Simulation summary

r²SCAN gives orthorhombic IrReWB6 [Ama2] a reflectance at 58.4 nm by TDDFT of 44.8 %, a reflectance at 30.4 nm by TDDFT of 0.95 %, a depth of absorption at 58.4 nm by TDDFT of 5.6 nm and a depth of absorption at 30.4 nm by TDDFT of 25.1 nm.
PBE0 predicts that cubic ZrTe2O6 [Pa-3] has a volume of 19.5 Å³ per atom.
r2SCAN+rVV10 predicts that BaSrAuAs [F-43m] (temperature: 300) has a lattice thermal conductivity along c at 300 K by the Boltzmann equation in r2SCAN of 0.97 W/(m K).
r2SCAN+U+rVV10 gives orthorhombic WCl2F [Cmcm] a largest atomic moment of 1.42 μB and a magnetisation of 0.00 T.
r2SCAN, for the best-conducting or the mean polarisation predicts that tetragonal ZnPr2Sb4 [P-4m2] (remark: above a zero of ε1 at 1.54 eV that is too damped to count) has an energy of the lowest plasmon for the best-conducting or the mean polarisation of 14.41 eV.
Boltzmann equation in r2SCAN predicts that tetragonal BePaCSb [P4/nmm] (temperature: 300) has a mean lattice thermal conductivity at 300 K by the Boltzmann equation in r2SCAN of 9.13 W/(m K), a lattice thermal conductivity in r2SCAN at 300 K in the worst direction of 1.57 W/(m K), a ratio of the lattice thermal conductivity in r2SCAN at 300 K in the best direction to that in the worst of 8.2, a mean width of the phonons, as a share of their frequency, in r2SCAN at 300 K of 1.1 % and a share of the lattice thermal conductivity that is tunnelling between modes at 300 K by the Boltzmann equation in r2SCAN of 1.13 %.
r²SCAN predicts that tetragonal VO2 [I4/m] has a shear modulus of 43 GPa and a Young's modulus of 113 GPa.
r2SCAN+rVV10 predicts that HgAsP3 [P3m1] has a formation energy of 0.07 eV per atom.